When the reaction H(g) + Cl* → HCl(g) (abstraction by a radical) at a surface Si atom on Cl/Si(110) (cell cross-section 1.25 nm² parallel to the surface) is calculated with HSE06-D3(BJ)//r2SCAN+rVV10 with a CCSD(T) cluster correction (remark: not checked against measurements; includes the strain of a crowded layer), the binding energy before reaction (negative if bound) is 0.00 eV, the reaction energy with both reactants and products at infinite separation is -0.89 eV, the E_rxn with the gaseous product still adsorbed, relative to the separated reactants is -1.10 eV and the desorption energy of the gaseous product is 0.21 eV.
When the etch step (*O)3Si(OH) + HCl(g) → (*O)3SiCl + H2O(g) (HCl replacing OH) on α-quartz SiO2(10-10) with 7.6 vicinal silanols per nm² (1.31 nm² cell) is calculated with RPBE//r2SCAN+rVV10 (remark: not checked against measurements), the binding energy of the reactant to the surface (negative if bound) is -0.04 eV, the E_rxn (non-interacting products minus non-interacting reactants) is 0.65 eV, the energy of reaction from infinitely separated reactants to surface-bound products prior to desorption is 0.47 eV and the desorption energy of the gas-phase product is 0.19 eV.
We ran rev-vdW-DF2//r2SCAN+rVV10 on the reaction H2O(g) → OH* + H* (dissociative adsorption; OH goes to the Si atom and H to the Ge atom) at the two atoms of one dimer (bare Si and bare Ge) on H-terminated Si(001)-(2×1) except at the reaction site (cell cross-section 2.36 nm² parallel to the surface) (remark: not checked against measurements) and found that its binding energy before reaction (negative if bound) is -0.67 eV and its reaction energy from separated reactants to product is -2.09 eV.